Computed values

At the HSE06@PBE level, rhombohedral K<sub>3</sub>Au<sub>3</sub>Sb<sub>2</sub> [R-3m] (uniaxial strain ε = +1.5% along [0001]) shows a calculated electronic band gap of 1.57 eV.
At the PBE0@PBE level, B4 MgO shows a calculated direct band gap of 5.875 eV. Experiment gives MgO (Fm-3m) a band gap of 7.8 eV (direct).